Computed values

[WC] Cs2SiH6 (Fm-3m, #225), Ga incorporated on the Si sublattice (Ga_Si), sublattice concentration 1/8: total magnetization of the cell = 1 μB, largest single-site spin moment (m_max) = 0.149 μB
[GGA-PBEsol] Sn2PtS5Se, neutral Sn vacancy (V_Sn) (next to 6 S) in a sheet, 27-atom host supercell (remark: doubtful): E_vac − E_VBM = 5.3 eV